DFT results

crystal & space group & case & theory & remark & result \\
\hline
lithium nitride hydride & I41/a & (0 0 1) surface, thickness t = 9.8 Å & r2SCAN & - & IP 2.4 eV \\
niobium molybdenum selenide (NbMo3Se8) & Pmm2 & Te substituting for Se (site 3 of 4), substitution level 1/16 & PBE+D3(BJ) & doubtful & N(E) within ~0.4 eV of E_F 0.280 states/eV per atom \\